At the hybrid DFT (HSE06) level, FrScO2 [I-42d] shows an elastic-constant Debye temperature TD of 191.5 K.

At the DFT (PBEsol) level, BaCaPd2Al4 [Amm2] shows an elastic-constant Debye temperature TD of 308.1 K.

According to DFT (PBEsol), MoIr2Ga [P4/mmm] has an elastic-constant Debye temperature TD of 395.5 K.

According to DFT (PBEsol), AgTaNb2W4 [C2/m] has an elastic-constant Debye temperature TD of 323.3 K.

According to DFT (PBEsol), Sc2YGaN4 [R3m] has an elastic-constant Debye temperature TD of 633.0 K.

At the DFT (r2SCAN) level, ScAgSe2 [P-421m] shows an elastic-constant Debye temperature TD of 268.1 K.

At the rVV10 level, Sc2O2Se [P-3m1] shows an elastic-constant Debye temperature TD of 525.4 K.

According to DFT (PBEsol), Al5N3O3 [Pmm2] has an elastic-constant Debye temperature TD of 672.1 K.

According to PET-MAD-S 1.6 (machine-learned potential), ordered AlAs0.2Sb0.8 [Imm2] has an elastic-constant Debye temperature TD of 292.6 K.

At the DFT (PBEsol) level, ZnAlBSe4 [I-4] shows an elastic-constant Debye temperature TD of 293.0 K.

According to DFT (PBEsol), YInSbAsO8 [I-4m2] has an elastic-constant Debye temperature TD of 432.0 K.

According to DFT (PBEsol), LaPdGaZn [R3m] has an elastic-constant Debye temperature TD of 230.9 K.